HISS predicts that N-on-O substitution near the SiO₂/polar Al₀.₂₅Ga₀.₇₅N interfaces (5.5 Å deep in a-SiO₂ on N-face Al₀.₂₅Ga₀.₇₅N (0001̄), interface 2, 2 Si neighbours) (remark: one site in one model; the same calculation in HSE06 missed its lab check) has an energy of the +1/0 transition level relative to the valence-band edge of Al₀.₂₅Ga₀.₇₅N of 2.81 eV.